At the PBEsol level, Gd$_3$TiO (P-4m2, no. 115) (lattice parameters set to Gd$_3$ZrO values) (remark: doubtful) shows an elastic stiffness c33 of 110.8 GPa, an elastic stiffness c44 of 47.47 GPa, a largest atomic spin magnetic moment of 6.944 μ_B, a ν (Hill average) of 0.255, a polycrystalline P-wave velocity of 3.833 km/s and a v$_t$ (polycrystal) of 2.198 km/s.

At the PBEsol level, CsBrF$_6$ (R-3m, no. 166) shows an elastic stiffness c33 of 19.02 GPa, an elastic stiffness c44 of 5.19 GPa, a ν (Hill average) of 0.312, a polycrystalline P-wave velocity of 2.213 km/s, a v$_t$ (polycrystal) of 1.156 km/s and an elastic-constant Debye temperature T$_D$ of 144.7 K.

At the r2SCAN+D3(BJ) level, NbSn$_3$SSe$_7$ (P3m1, no. 156) shows an elastic stiffness c33 of 32.93 GPa, an elastic stiffness c44 of 10.20 GPa and a ν (Hill average) of 0.239.

According to r²SCAN, Hf$_3$Ta$_3$In$_2$ (I4mm, no. 107) has an elastic stiffness c33 of 168.2 GPa, an elastic stiffness c44 of 93.48 GPa, a ν (Hill average) of 0.294, a polycrystalline P-wave velocity of 4.028 km/s, a v$_t$ (polycrystal) of 2.174 km/s and an elastic-constant Debye temperature T$_D$ of 265.1 K.

According to PBEsol, CdIn$_2$O$_4$ (R3m, no. 160) has an elastic stiffness c33 of 213.1 GPa, an elastic stiffness c44 of 37.31 GPa, a ν (Hill average) of 0.359, a polycrystalline P-wave velocity of 5.360 km/s, a v$_t$ (polycrystal) of 2.510 km/s and an elastic-constant Debye temperature T$_D$ of 350.3 K.

According to optB88-vdW, KZnP (P-6m2, no. 187) has an elastic stiffness c33 of 65.57 GPa, an elastic stiffness c44 of 20.79 GPa, a ν (Hill average) of 0.231, a polycrystalline P-wave velocity of 5.384 km/s, a v$_t$ (polycrystal) of 3.186 km/s and an elastic-constant Debye temperature T$_D$ of 362.3 K.

According to PBEsol, CdZn3Se4 (P-4m2) has an elastic stiffness c33 of 83.73 GPa, an elastic stiffness c44 of 32.73 GPa, a ν (Hill average) of 0.327, a polycrystalline P-wave velocity of 4.158 km/s, a v$_t$ (polycrystal) of 2.109 km/s and an elastic-constant Debye temperature T$_D$ of 244.8 K.

According to optPBE-vdW, CsCdInCl6 (P312) has an elastic stiffness c33 of 16.07 GPa, an elastic stiffness c44 of 7.87 GPa, a ν (Hill average) of 0.348, a polycrystalline P-wave velocity of 2.861 km/s, a v$_t$ (polycrystal) of 1.383 km/s and an elastic-constant Debye temperature T$_D$ of 142.9 K.

At the r²SCAN level, ordered Cd$_{0.5}$Zn$_{0.5}$Se$_{0.75}$Te$_{0.25}$ (P3m1, no. 156) shows an elastic stiffness c33 of 103.4 GPa, an elastic stiffness c44 of 15.86 GPa, a ν (Hill average) of 0.337, a polycrystalline P-wave velocity of 3.748 km/s, a v$_t$ (polycrystal) of 1.857 km/s and an elastic-constant Debye temperature T$_D$ of 206.7 K.

According to PBEsol, V$_7$Ru (I4/mmm, no. 139) has an elastic stiffness c33 of 344.4 GPa, an elastic stiffness c44 of 42.01 GPa, a ν (Hill average) of 0.373, a polycrystalline P-wave velocity of 6.392 km/s, a v$_t$ (polycrystal) of 2.873 km/s and an elastic-constant Debye temperature T$_D$ of 411.5 K.

According to r²SCAN, Cr3N2 (R-3c) has an elastic stiffness c33 of 520.3 GPa, an elastic stiffness c44 of 156.8 GPa, a ν (Hill average) of 0.295, a polycrystalline P-wave velocity of 8.838 km/s, a v$_t$ (polycrystal) of 4.766 km/s and an elastic-constant Debye temperature T$_D$ of 762.9 K.

At the PBEsol level, SrIn2CdCl6 (R3) (on the lattice of CaIn2CdCl6) shows an elastic stiffness c33 of 22.37 GPa, an elastic stiffness c44 of 6.70 GPa, a ν (Hill average) of 0.442, a polycrystalline P-wave velocity of 2.924 km/s, a v$_t$ (polycrystal) of 0.942 km/s and an elastic-constant Debye temperature T$_D$ of 105.3 K.

According to HSE06, LuNb$_2$Al$_4$ (I4/mmm, no. 139) has an elastic stiffness c33 of 252.6 GPa, an elastic stiffness c44 of 86.11 GPa, a ν (Hill average) of 0.214, a polycrystalline P-wave velocity of 6.279 km/s, a v$_t$ (polycrystal) of 3.785 km/s and an elastic-constant Debye temperature T$_D$ of 474.1 K.

At the PBEsol level, chalcopyrite BeCN$_2$ (I-42d, no. 122) shows an elastic stiffness c33 of 575.3 GPa, an elastic stiffness c44 of 386.6 GPa, a ν (Hill average) of 0.155, a polycrystalline P-wave velocity of 14.70 km/s, a v$_t$ (polycrystal) of 9.393 km/s and an elastic-constant Debye temperature T$_D$ of 1683 K.

At the r²SCAN level, Lu$_4$SbSe$_3$ (I4/mmm, no. 139) shows an elastic stiffness c33 of 209.1 GPa, an elastic stiffness c44 of 21.20 GPa, a ν (Hill average) of 0.295, a polycrystalline P-wave velocity of 3.842 km/s, a v$_t$ (polycrystal) of 2.073 km/s and an elastic-constant Debye temperature T$_D$ of 240.0 K.

At the PBEsol level, Mn$_8$Sn (I4/mmm, no. 139) shows an elastic stiffness c33 of 347.6 GPa, an elastic stiffness c44 of 167.7 GPa, a ν (Hill average) of 0.302, a polycrystalline P-wave velocity of 6.665 km/s, a v$_t$ (polycrystal) of 3.547 km/s and an elastic-constant Debye temperature T$_D$ of 523.8 K.

At the HSE06 level, tetragonal LaVO$_4$ (I4$_1$/amd, no. 141) shows an elastic stiffness c33 of 299.3 GPa, an elastic stiffness c44 of 37.85 GPa, a ν (Hill average) of 0.353, a polycrystalline P-wave velocity of 5.918 km/s, a v$_t$ (polycrystal) of 2.823 km/s and an elastic-constant Debye temperature T$_D$ of 382.4 K.

According to PBEsol, PbRh$_2$S$_6$ (P-31m, no. 162) has an elastic stiffness c33 of 104.6 GPa, an elastic stiffness c44 of 36.37 GPa, a ν (Hill average) of 0.349, a polycrystalline P-wave velocity of 4.668 km/s, a v$_t$ (polycrystal) of 2.250 km/s and an elastic-constant Debye temperature T$_D$ of 283.6 K.

According to PBEsol, Ba$_2$BiAsO$_6$ (R-3, no. 148) (lattice parameters set to Ba$_2$BiSbO$_6$ values) has an elastic stiffness c33 of 158.9 GPa, an elastic stiffness c44 of 50.26 GPa, a ν (Hill average) of 0.292, a polycrystalline P-wave velocity of 4.651 km/s, a v$_t$ (polycrystal) of 2.520 km/s and an elastic-constant Debye temperature T$_D$ of 335.4 K.

At the PBEsol level, Zr$_4$CoNi (I422, no. 97) shows an elastic stiffness c33 of 173.9 GPa, an elastic stiffness c44 of 29.49 GPa, a ν (Hill average) of 0.402, a polycrystalline P-wave velocity of 4.698 km/s, a v$_t$ (polycrystal) of 1.906 km/s and an elastic-constant Debye temperature T$_D$ of 246.9 K.

According to r2SCAN+D3(BJ), Sb$_2$S$_2$Se (R-3m, no. 166) has an elastic stiffness c33 of 38.82 GPa, an elastic stiffness c44 of 19.41 GPa and a ν (Hill average) of 0.246.

At the r²SCAN level, V$_2$W$_4$C$_3$N$_3$ (P3m1, no. 156) shows an elastic stiffness c33 of 849.5 GPa, an elastic stiffness c44 of 226.2 GPa, a ν (Hill average) of 0.224, a polycrystalline P-wave velocity of 7.385 km/s, a v$_t$ (polycrystal) of 4.407 km/s and an elastic-constant Debye temperature T$_D$ of 677.2 K.

According to LDA, K$_2$InH$_5$ (P4/mmm, no. 123) has an elastic stiffness c33 of 74.15 GPa, an elastic stiffness c44 of 13.35 GPa, a ν (Hill average) of 0.247, a polycrystalline P-wave velocity of 3.854 km/s, a v$_t$ (polycrystal) of 2.234 km/s and an elastic-constant Debye temperature T$_D$ of 293.7 K.

According to PBEsol, BaMgCu (P4/nmm, no. 129) has an elastic stiffness c33 of 18.59 GPa, an elastic stiffness c44 of 12.59 GPa, a ν (Hill average) of 0.265, a polycrystalline P-wave velocity of 2.791 km/s, a v$_t$ (polycrystal) of 1.577 km/s and an elastic-constant Debye temperature T$_D$ of 171.4 K.

At the PBEsol level, Hf$_3$Zr$_2$NbN$_6$ (P3m1, no. 156) shows an elastic stiffness c33 of 564.2 GPa, an elastic stiffness c44 of 137.4 GPa, a ν (Hill average) of 0.249, a polycrystalline P-wave velocity of 6.832 km/s, a v$_t$ (polycrystal) of 3.947 km/s and an elastic-constant Debye temperature T$_D$ of 580.3 K.

According to PBEsol, Y3AgO (P4/mbm) has an elastic stiffness c33 of 140.2 GPa, an elastic stiffness c44 of 46.43 GPa, a ν (Hill average) of 0.276, a polycrystalline P-wave velocity of 4.891 km/s, a v$_t$ (polycrystal) of 2.721 km/s and an elastic-constant Debye temperature T$_D$ of 329.2 K.

At the PBEsol level, Al$_3$MoC$_4$ (R-3m, no. 166) shows an elastic stiffness c33 of 428.3 GPa, an elastic stiffness c44 of 113.3 GPa, a ν (Hill average) of 0.289, a polycrystalline P-wave velocity of 8.887 km/s, a v$_t$ (polycrystal) of 4.843 km/s and an elastic-constant Debye temperature T$_D$ of 754.5 K.

At the r²SCAN level, BaWPO6 (P312) shows an elastic stiffness c33 of 133.5 GPa, an elastic stiffness c44 of 36.08 GPa, a ν (Hill average) of 0.321, a polycrystalline P-wave velocity of 5.543 km/s, a v$_t$ (polycrystal) of 2.847 km/s and an elastic-constant Debye temperature T$_D$ of 396.0 K.

At the r²SCAN level, TiTa$_3$Nb$_2$Ru$_6$ (P4mm, no. 99) shows an elastic stiffness c33 of 347.2 GPa, an elastic stiffness c44 of 79.74 GPa, a ν (Hill average) of 0.336, a polycrystalline P-wave velocity of 5.448 km/s, a v$_t$ (polycrystal) of 2.709 km/s and an elastic-constant Debye temperature T$_D$ of 362.2 K.

At the r²SCAN level, CaLa$_5$S$_8$ (I-4, no. 82) shows an elastic stiffness c33 of 127.2 GPa, an elastic stiffness c44 of 30.97 GPa, a ν (Hill average) of 0.294, a polycrystalline P-wave velocity of 4.893 km/s, a v$_t$ (polycrystal) of 2.644 km/s and an elastic-constant Debye temperature T$_D$ of 305.4 K.

At the PBEsol level, Na$_2$LaYS$_4$ (I-4m2, no. 119) shows an elastic stiffness c33 of 63.74 GPa, an elastic stiffness c44 of 23.72 GPa, a ν (Hill average) of 0.258, a polycrystalline P-wave velocity of 5.056 km/s, a v$_t$ (polycrystal) of 2.889 km/s and an elastic-constant Debye temperature T$_D$ of 334.9 K.

At the PBEsol level, Sr5PbTe6 (P-31m) shows an elastic stiffness c33 of 71.22 GPa, an elastic stiffness c44 of 27.41 GPa, a ν (Hill average) of 0.269, a polycrystalline P-wave velocity of 3.420 km/s, a v$_t$ (polycrystal) of 1.922 km/s and an elastic-constant Debye temperature T$_D$ of 192.3 K.